First-principles data

[transition-state theory on rev-vdW-DF2//r²SCAN+rVV10] methylated amorphous SiO2 (a model of SiOCH), with 2.8 Si-CH3 and 1.4 OH per nm², RuO4 adsorbed on a full inhibitor layer of methanesulfonic acid (bound by MeSO3H + OH* → CH3SO3* + H2O; 0.7 per nm²), 1.45 nm² cell, gas at 10 Pa (remark: not checked against measurements; one patch of a glass that a learned potential made; the slab may have a lower form; with estimated vibrations): log10 θeq of the intact molecule at 250 °C, neglecting reactions = -8.3
[transition-state theory on r²SCAN+rVV10] amorphous Si3N4 with surface densities of 4.3 NH2 and 4.3 NH per nm², MoO2Cl2 adsorbed on a full inhibitor layer of butanoic acid (bound by nPrCOOH + NH2* → C4H7O2* + NH3; 4.3 per nm²), 1.16 nm² cell, gas at 10 Pa (remark: not checked against measurements; one patch of a glass that a learned potential made; the slab has a lower form; with estimated vibrations): log10 θeq of the intact molecule at 400 °C, neglecting reactions = -6.1
[transition-state theory on r²SCAN+rVV10] bare W(110), tricarbonyl(cycloheptatriene)molybdenum adsorbed on a full inhibitor layer of bis(dimethylamino)dimethylsilane (bound by SiMe2(NMe2)2 → SiC4H12N* + C2H6N*; 1.3 per nm²), less one molecule per cell,, 1.48 nm² cell, gas at 10 Pa (remark: not checked against measurements; the adsorbed molecule has taken so much charge that it has all but reacted; with estimated vibrations): log10 θeq of the intact molecule at 250 °C, neglecting reactions = 0.0
[transition-state theory on ωB97M-V//r²SCAN+rVV10] a-HfO2 (6.7 OH/nm²), (3-aminopropyl)triethoxysilane adsorbed, 1.19 nm² cell, gas at 10 Pa (remark: not checked against measurements; one patch of a glass that a learned potential made): log10 θeq of the intact molecule at 250 °C, neglecting reactions = 0.0
[transition-state theory on ωB97M-V//r²SCAN+rVV10] amorphous Al2O3 with 7.2 OH per nm², isopropoxodimethylaluminium adsorbed on a full inhibitor layer of acetic acid (bound by AcOH + OH* → C2H3O2* + H2O; 5.4 per nm²), less one molecule per cell,, 1.11 nm² cell, gas at 10 Pa (remark: not checked against measurements; one patch of a glass that a learned potential made; the reference layer relaxed to a lower form; the slab has a lower form; with estimated vibrations): log10 θeq of the intact molecule at 250 °C, neglecting reactions = -1.0